r2SCAN predicts that the O atom (of those within 4 Å) whose 1s level changes most at interstitial H (charge -1) in amorphous In-Ga-O with In:Ga = 1:1 (remark: such values missed their lab check; a learned potential made the glass; some sites include a lasting rearrangement of the glass; most sites probably have a lower form) has an average magnitude of C_Q = e²qQ/h for ¹⁷O over the 4 sites with a bonding environment of 2 In and 2 Ga of 2.97 MHz, an average magnitude of C_Q = e²qQ/h for ¹⁷O over the 5 sites with a bonding environment of 3 In and 1 Ga of 2.86 MHz and an average magnitude of C_Q = e²qQ/h for ¹⁷O over the 11 sites with a bonding environment of 1 In and 2 Ga of 5.01 MHz. LAK on r²SCAN geometries gives a hydroxyl's O at interstitial H (charge +1) in amorphous InGaZnO_x (In/Ga/Zn molar ratio 2/1/2) (remark: such values missed their lab check; a learned potential made the glass; some sites aren't minima in HSE06; some sites include a lasting rearrangement of the glass) a mean absolute nuclear quadrupole coupling constant C_Q of oxygen-17 across 28 sites of 5.36 MHz, an unsigned ¹⁷O QCC (C_Q), min. over 28 sites of 3.11 MHz, an upper end of the range of ¹⁷O C_Q magnitudes across 28 sites of 7.16 MHz, a SD (1σ) of abs(C_Q) for ¹⁷O over 28 sites of 1.03 MHz, a mean magnitude of the nuclear quadrupole coupling constant C_Q of ¹⁷O over the 4 sites bonded to 2 In of 6.02 MHz and an average magnitude of C_Q = e²qQ/h for ¹⁷O over the 3 sites with a bonding environment of 2 In and 1 Ga of 4.06 MHz. r2SCAN gives the O atom (of those within 4 Å) whose 1s level changes most at an O vacancy (charge 0) in amorphous InGaZnO_x (In/Ga/Zn molar ratio 2/1/3) (remark: such values missed their lab check; a learned potential made the glass; some sites may ionize in a larger cell; some sites include a lasting rearrangement of the glass) a site-averaged ¹⁷O quadrupolar coupling magnitude abs(C_Q) over 5 sites bonded to 1 In, 1 Ga and 2 Zn of 2.37 MHz. HSE06 on r²SCAN geometries predicts that a hydroxyl's O at interstitial H (charge +1) in InGaZnO4 in the amorphous state (remark: such values missed their lab check; a learned potential made the glass; some sites aren't minima in HSE06; some sites include a lasting rearrangement of the glass) has a mean absolute nuclear quadrupole coupling constant C_Q of oxygen-17 across 66 sites of 5.66 MHz, an unsigned ¹⁷O QCC (C_Q), min. over 66 sites of 3.76 MHz, an upper end of the range of ¹⁷O C_Q magnitudes across 66 sites of 8.00 MHz and a SD (1σ) of abs(C_Q) for ¹⁷O over 66 sites of 0.96 MHz. r2SCAN predicts that the O atom (of those within 4 Å) whose 1s level changes most at interstitial H (charge -1) in amorphous In-Ga-Zn oxide (In:Ga:Zn = 1:3:6) (remark: such values missed their lab check; a learned potential made the glass; some sites include a lasting rearrangement of the glass; most sites probably have a lower form) has a mean absolute nuclear quadrupole coupling constant C_Q of oxygen-17 across 32 sites of 3.81 MHz, an unsigned ¹⁷O QCC (C_Q), min. over 32 sites of 1.25 MHz, an upper end of the range of ¹⁷O C_Q magnitudes across 32 sites of 5.79 MHz, a SD (1σ) of abs(C_Q) for ¹⁷O over 32 sites of 1.20 MHz, an average magnitude of C_Q = e²qQ/h for ¹⁷O over the 5 sites with a bonding environment of 2 Ga and 1 Zn of 4.72 MHz and an average magnitude of C_Q = e²qQ/h for ¹⁷O over the 9 sites with a bonding environment of 1 Ga and 2 Zn of 4.58 MHz. LAK on r²SCAN geometries gives the O atom (of those within 4 Å) whose 1s level changes most at an O vacancy (charge 0) in amorphous In-Zn-O with In:Zn = 1:5 (remark: such values missed their lab check; a learned potential made the glass; some sites may ionize in a larger cell; some sites include a lasting rearrangement of the glass) a mean absolute nuclear quadrupole coupling constant C_Q of oxygen-17 across 24 sites of 2.30 MHz, an unsigned ¹⁷O QCC (C_Q), min. over 24 sites of 0.81 MHz, an upper end of the range of ¹⁷O C_Q magnitudes across 24 sites of 4.07 MHz, a SD (1σ) of abs(C_Q) for ¹⁷O over 24 sites of 0.99 MHz, an average magnitude of C_Q = e²qQ/h for ¹⁷O over the 9 sites with a bonding environment of 1 In and 3 Zn of 2.13 MHz and a mean magnitude of the nuclear quadrupole coupling constant C_Q of ¹⁷O over the 8 sites bonded to 4 Zn of 2.28 MHz. r2SCAN predicts that the O atom (of those within 4 Å) whose 1s level changes most at an O vacancy (charge 0) in amorphous InGaZnO_x (In/Ga/Zn molar ratio 3/2/1) (remark: such values missed their lab check; a learned potential made the glass; some sites may ionize in a larger cell; some sites aren't minima in HSE06; some sites include a lasting rearrangement of the glass) has a site-averaged ¹⁷O quadrupolar coupling magnitude abs(C_Q) over 7 sites bonded to 1 In, 1 Ga and 1 Zn of 4.88 MHz. LAK on r²SCAN geometries predicts that the O atom (of those within 4 Å) whose 1s level changes most at an O vacancy holding one H (charge +1) in amorphous InGaZnO_x (In/Ga/Zn molar ratio 10/1/1) (remark: such values missed their lab check; a learned potential made the glass; some sites aren't minima in HSE06) has a mean absolute nuclear quadrupole coupling constant C_Q of oxygen-17 across 21 sites of 3.17 MHz, an unsigned ¹⁷O QCC (C_Q), min. over 21 sites of 1.21 MHz, an upper end of the range of ¹⁷O C_Q magnitudes across 21 sites of 5.46 MHz, a SD (1σ) of abs(C_Q) for ¹⁷O over 21 sites of 1.49 MHz, a mean magnitude of the nuclear quadrupole coupling constant C_Q of ¹⁷O over the 7 sites bonded to 3 In of 4.58 MHz and a mean magnitude of the nuclear quadrupole coupling constant C_Q of ¹⁷O over the 4 sites bonded to 4 In of 2.06 MHz. HSE06 on r²SCAN geometries gives the O atom (of those within 4 Å) whose 1s level changes most at an O vacancy holding one H (charge -1; with two electrons trapped on metals) in amorphous Ga2O3 (remark: such values missed their lab check; a learned potential made the glass; some sites aren't minima in HSE06; some sites include a lasting rearrangement of the glass) a mean absolute nuclear quadrupole coupling constant C_Q of oxygen-17 across 27 sites of 5.25 MHz, an unsigned ¹⁷O QCC (C_Q), min. over 27 sites of 2.86 MHz, an upper end of the range of ¹⁷O C_Q magnitudes across 27 sites of 7.52 MHz, a SD (1σ) of abs(C_Q) for ¹⁷O over 27 sites of 1.01 MHz, a mean magnitude of the nuclear quadrupole coupling constant C_Q of ¹⁷O over the 4 sites bonded to 2 Ga of 5.27 MHz and a mean magnitude of the nuclear quadrupole coupling constant C_Q of ¹⁷O over the 22 sites bonded to 3 Ga of 5.35 MHz. HSE06 on r²SCAN geometries gives the O atom (of those within 4 Å) whose 1s level changes most at an O vacancy holding one H (charge +1) in amorphous InGaZnO_x (In/Ga/Zn molar ratio 2/3/1) (remark: such values missed their lab check; a learned potential made the glass; some sites include a lasting rearrangement of the glass) an average magnitude of C_Q = e²qQ/h for ¹⁷O over the 3 sites with a bonding environment of 2 In and 2 Ga of 2.77 MHz, an average magnitude of C_Q = e²qQ/h for ¹⁷O over the 5 sites with a bonding environment of 1 In and 2 Ga of 5.89 MHz and a site-averaged ¹⁷O quadrupolar coupling magnitude abs(C_Q) over 4 sites bonded to 1 In, 1 Ga and 1 Zn of 5.02 MHz. HSE06 on r²SCAN geometries gives the O atom (of those within 4 Å) whose 1s level changes most at an O vacancy (charge 0) in amorphous InGaZnO_x (In/Ga/Zn molar ratio 1/2/1) (remark: such values missed their lab check; a learned potential made the glass; some sites include a lasting rearrangement of the glass) an average magnitude of C_Q = e²qQ/h for ¹⁷O over the 4 sites with a bonding environment of 1 In and 2 Ga of 5.71 MHz, a site-averaged ¹⁷O quadrupolar coupling magnitude abs(C_Q) over 9 sites bonded to 1 In, 1 Ga and 1 Zn of 5.33 MHz and a site-averaged ¹⁷O quadrupolar coupling magnitude abs(C_Q) over 3 sites bonded to 1 In, 1 Ga and 2 Zn of 2.45 MHz. HSE06 on r²SCAN geometries predicts that the O atom (of those within 4 Å) whose 1s level changes most at an O vacancy holding one H (charge +1) in amorphous In-Ga-Zn oxide (In:Ga:Zn = 1:3:2) (remark: such values missed their lab check; a learned potential made the glass; some sites include a lasting rearrangement of the glass) has a mean absolute nuclear quadrupole coupling constant C_Q of oxygen-17 across 24 sites of 4.30 MHz, an unsigned ¹⁷O QCC (C_Q), min. over 24 sites of 1.38 MHz, an upper end of the range of ¹⁷O C_Q magnitudes across 24 sites of 6.61 MHz, a SD (1σ) of abs(C_Q) for ¹⁷O over 24 sites of 1.51 MHz and an average magnitude of C_Q = e²qQ/h for ¹⁷O over the 6 sites with a bonding environment of 2 Ga and 1 Zn of 5.28 MHz. r2SCAN predicts that the O atom (of those within 4 Å) whose 1s level changes most at an O vacancy (charge +2) in amorphous In-Ga oxide (In:Ga = 1:2) (remark: such values missed their lab check; a learned potential made the glass; some sites include a lasting rearrangement of the glass) has a mean absolute nuclear quadrupole coupling constant C_Q of oxygen-17 across 37 sites of 4.87 MHz, an unsigned ¹⁷O QCC (C_Q), min. over 37 sites of 0.49 MHz, an upper end of the range of ¹⁷O C_Q magnitudes across 37 sites of 7.22 MHz, a SD (1σ) of abs(C_Q) for ¹⁷O over 37 sites of 1.80 MHz, a mean magnitude of the nuclear quadrupole coupling constant C_Q of ¹⁷O over the 8 sites bonded to 3 Ga of 5.94 MHz and an average magnitude of C_Q = e²qQ/h for ¹⁷O over the 5 sites with a bonding environment of 2 In and 1 Ga of 5.94 MHz. r2SCAN gives the O atom (of those within 4 Å) whose 1s level changes most at an O vacancy (charge +2) in amorphous InGaZnO_x (In/Ga/Zn molar ratio 2/1/1) (remark: such values missed their lab check; a learned potential made the glass; some sites aren't minima in HSE06; some sites include a lasting rearrangement of the glass) an average magnitude of C_Q = e²qQ/h for ¹⁷O over the 3 sites with a bonding environment of 3 In and 1 Ga of 3.58 MHz and a site-averaged ¹⁷O quadrupolar coupling magnitude abs(C_Q) over 6 sites bonded to 1 In, 1 Ga and 1 Zn of 4.37 MHz.